Computed values

| crystal | space group | case | experiment | theory | remark | result |
|---|---|---|---|---|---|---|
| Li$_{2}$GaPTe | - | (110) film, ~10 Å thick, indexed on the ordered crystal's axes, outermost Li replaced by Cu | - | DFT (PBE) | - | density of states N(E) averaged over approximately E$_{F}$ ± 0.2 eV 0.289 states/eV per atom |
| trigonal Se | P3221 | neutral O interstitial, 27-atom cell | - | DFT (PBEsol) | - | displacement d$_{max}$ of the most displaced host atom 0.360 angstrom |
| LiNbO3 | C2/c | - | LiNbO3 (R3c): band gap 4.0 eV (approximate) | HSEsol | - | calculated bandgap 5.03 eV |
| rutile (TiO$_{2}$) | - | (001) surface, 4.4 Å slab | TiO2 (rutile, P42/mnm): mean surface energy 2.2 J/m² (calorimetry) | r2SCAN meta-GGA | doubtful: it includes the strain energy of another functional's geometry | surface energy 2.26 J/m² |